{"compound": "monoclinic PtSe₂O₅", "space_group": "C2/c", "system": "evaluated at temperature T = 600 K", "method": "r2SCAN+rVV10", "median group velocity of heat-carrying phonons along the direction of highest thermal conductivity [km s⁻¹]": 1.5, "median lifetime of heat-carrying phonons along the direction of highest thermal conductivity [ps]": 4.3}
{"compound": "monoclinic CaBi₂O₄", "space_group": "C2/m", "system": "evaluated at temperature T = 300 K", "method": "r2SCAN", "median group velocity of heat-carrying phonons along the direction of highest thermal conductivity [km s⁻¹]": 2.0, "median lifetime of heat-carrying phonons along the direction of highest thermal conductivity [ps]": 5.1}